DFT results

monoclinic Y₂ZnSn (010) [P2₁/m] (film thickness 8.4 Å) was studied in DFT (r2SCAN), where its work function equals 3.2 eV. cubic Rh₂CuAl (110) [Fm3̄m] (film thickness 6.3 Å) was studied in hybrid DFT (HSE06), where its near-Fermi-level density of states (DOS, window half-width ≈ 0.2 eV) equals 0.525 states/eV per atom. Within WC, the (110) surface of Hf2ZrCoCu2Al3 [Amm2] (7.5 Å film) (remark: doubtful: it includes the strain energy of another functional's geometry) is found to have an E_surf of 2.6 J m-2. monoclinic Mg₂SbAsTe₄Br₂ [Cm] was studied in DFT (r2SCAN) (remark: doubtful), where its hole effective mass mh* harmonically averaged over directions equals 0.453 m_e. Within BEEF-vdW, monoclinic Sr₂Ni₄SiGe [P2₁/m] is found to have a near-Fermi-level density of states (DOS, window half-width ≈ 0.4 eV) of 0.498 states/eV per atom. Within DFT (r2SCAN), neutral V_Se (next to 1 In and 2 Sb) in a sheet of InSbSe₃ (20-atom supercell, referenced to the pure elements) (remark: doubtful) is found to have an energy of formation of 1.7 eV. The (001) surface of Hf5TaRu6 [Immm] (20.3 Å film) was studied in DFT-PBEsol, where its E_surf equals 2.3 J m-2. Within PBEsol+D3(BJ), neutral V_Zn (4-fold site) in tetragonal MgLa₂Zn₃Al₄ [P4̄m2] (supercell of 30 atoms) is found to have a near-Fermi-level density of states (DOS, window half-width ≈ 0.4 eV) of 0.432 states/eV per atom. Nb2IrSi2 [P4/mbm] was studied in PET-OMat-S (machine-learned potential), where its cell volume per atom equals 16 Å3/atom. The (11-20) surface of Ti4SnN2O [P-6m2] (7.6 Å film) was studied in DFT (r2SCAN), where its near-Fermi-level density of states (DOS, window half-width ≈ 0.2 eV) equals 0.569 states/eV per atom. Within MS-B86bl, tetragonal Pt₂AuGa₂ [P4/mbm] is found to have a calculated energy gap of 0.0 eV. Within DFT (r2SCAN), Ga_Si (site 2 of 3) in trigonal Hf₂WSi₃C₆ [P3m1] (sublattice concentration 1/9) is found to have a near-Fermi-level density of states (DOS, window half-width ≈ 0.4 eV) of 0.172 states/eV per atom. monoclinic Y₂NiF₈ [C2/m] was studied in hybrid DFT (HSE06), where its lattice parameter a equals 9.433 Å, its lattice parameter b equals 7.051 Å, its unit-cell edge length c equals 4.590 Å, its ρ equals 4.462 g/cm3, its average nearest-neighbor distance equals 2.058 Å and its cell angle beta (conventional cell) equals 108.7 °. Within DFT (r2SCAN), tetragonal Hf₃ZrFe₄ (110) [P4/mmm] (film thickness 8.8 Å) is found to have an average nearest-neighbor distance of 2.691 Å, a slab thickness between the outermost nuclei of 6.990 Å and a minimum nearest-neighbour distance of 2.680 Å. tetragonal HfTi₃Ir₂Al₁₆ [I4mm] was studied in r²SCAN+D3(BJ)-ATM, where its cell volume per atom equals 16 Å3/atom. tetragonal Mg₂ZnN₂ (110) [I4/mmm] (film thickness 8.8 Å) was studied in rev-vdW-DF2, where its E_vac − E_CBM equals 3.7 eV. Within GAM, a neutral O interstitial in MgPd14In [P4/mmm] (32-atom cell, from the pure elements) (remark: doubtful: it includes the strain energy of another functional's geometry) is found to have an energy of formation of 1.6 eV. Al_Si (11-fold site) in hexagonal Ni₂Si [P6̄2m] (sublattice concentration 1/9) was studied in r²SCAN+rVV10, where its near-Fermi-level density of states (DOS, window half-width ≈ 0.4 eV) equals 0.453 states/eV per atom. Within DFT-PBEsol, trigonal Ti₂V₄W₃ (0001) [P3̄m1] (film thickness 8.0 Å) is found to have a work function of 4.3 eV. Within r²SCAN+SOC, the (110) surface of AuCu2 [I4/mmm] (10.8 Å film) (remark: doubtful: it includes the strain energy of another functional's geometry) is found to have an E_surf of 1.2 J m-2. ZrTi4Co [P4/mmm] was studied in EAM (force field) (remark: doubtful: it relaxed to a cell whose proportions differ from the given one's by over 8%; without LO-TO splitting), where its highest phonon wavenumber at q = 0 (without LO–TO splitting) equals 271 1/cm. Within DFT-PBEsol, orthorhombic FeGeOS (010) [P2₁2₁2₁] (film thickness 3.6 Å) is found to have an average nearest-neighbor distance of 1.926 Å, a slab thickness between the outermost nuclei of 2.550 Å and a minimum nearest-neighbour distance of 1.785 Å. Within hybrid DFT (HSE06), the (101) surface of HgGa2Po4 [I-42m] (16.5 Å film) is found to have a calculated energy gap of 0.8 eV. monoclinic Sc₄SiTe₃ [P2/c] was studied in hybrid DFT (HSE06), where its near-Fermi-level density of states (DOS, window half-width ≈ 0.4 eV) equals 0.356 states/eV per atom. rhombohedral BiSbIn₂O₆ [R3] was studied in mBJ, where its calculated energy gap equals 3.9 eV. tetragonal Zr₄AuAs (101) [P4/mcc] (film thickness 6.3 Å) was studied in HSE12s+SOC, where its work function equals 3.6 eV. Within hybrid DFT (HSE06), Ni_Ge in CaIrO3-type MgGeO₃ (sublattice concentration 1/6) is found to have a lattice parameter a of 2.801 Å, a lattice parameter b of 9.312 Å, a unit-cell edge length c of 6.900 Å, an average nearest-neighbor distance at the 6-coordinate dopant site of 1.873 Å and a per-atom volume change ΔV/V0 of -0.778 %. A neutral Sn-on-Ge antisite in GeSi3C3Sn [Pm] (32-atom cell) was studied in MS2, where its near-Fermi-level density of states (DOS, window half-width ≈ 0.4 eV) equals 0.106 states/eV per atom. Cd_Zn in trigonal Zr₃IrRhAuZn₃ [P3] (sublattice concentration 1/9) was studied in rVV10 (remark: doubtful: it includes the strain energy of another functional's geometry), where its substitution energy equals 0.5 eV. Within WC, neutral Gaᵢ in trigonal Co₂Ga₃ [P3̄m1] (30-atom cell, Ga-rich growth conditions) (remark: doubtful: it includes the strain energy of another functional's geometry) is found to have an energy of formation of 0.2 eV. NaAgAl2Se4 [I-4] was studied in DFT (LDA), where its cell volume per atom equals 24 Å3/atom. Within r²SCAN+rVV10, hexagonal TiNi₂ [P6₃/mmc] is found to have a near-Fermi-level density of states (DOS, window half-width ≈ 0.4 eV) of 1.265 states/eV per atom.